When ordered In₀.₅Al₀.₂₅Ga₀.₂₅S₀.₂₅Se₀.₇₅ (P3m1) ((2,2) superlattice) is calculated with rVV10, the calculated VBM–CBM gap is 0.50 eV. We ran WC on ordered TiTa₀.₅Nb₀.₅CuRu (Pmm2) ((2,2) superlattice) and found that its calculated VBM–CBM gap is 0.00 eV. We ran DFT (PBEsol) on AgAlSeS (I2₁2₁2₁) ((1,1) superlattice) and found that its calculated VBM–CBM gap is 1.48 eV. When PbSnSTe (Pmm2) is calculated with SCAN, the calculated VBM–CBM gap is 0.00 eV. When Cd4S2TeSe (P-4m2) (1 + 1 superlattice) is calculated with HSE06 hybrid DFT, the calculated VBM–CBM gap is 1.46 eV. When ordered AlP₀.₂₅As₀.₅Sb₀.₂₅ (Amm2) is calculated with DFT (PBE), the calculated VBM–CBM gap is 0.68 eV. We ran PBE0@PBE on Mg2SeS (P4/nmm) (2 + 2 superlattice) and found that its calculated VBM–CBM gap is 3.85 eV. We ran HSE06@PBE on PbZrO3 (P4mm) and found that its calculated VBM–CBM gap is 3.16 eV. We ran PBE0@PBE on ordered Al₀.₅Ga₀.₅BP₂ (P3m1) ((1,1) superlattice) and found that its calculated VBM–CBM gap is 1.70 eV. We ran HSE06@PBE on InAlN2 (P3m1) and found that its calculated VBM–CBM gap is 1.93 eV. In experiments on Al0.5In0.5N (alloy, wurtzite, P63mc), the optical gap is 2.56 eV (film, sputtered on sapphire, degenerate n-type 10^20-10^21 cm-3, Burstein-Moss shifted). When a two-dimensional (2D) nanosheet of GeScSbSe₄ (parallel bilayer, Se-on-Sc stacking) is calculated with DFT-LDA (remark: doubtful: the gap is so narrow that the bands may be crossed or inverted), the calculated VBM–CBM gap is 0.07 eV. We ran DFT (PBEsol) on layered hexagonal aluminum nitride and found that its calculated VBM–CBM gap is 3.28 eV. In experiments on AlN (wurtzite, P63mc), the band gap is 6.23 eV (direct).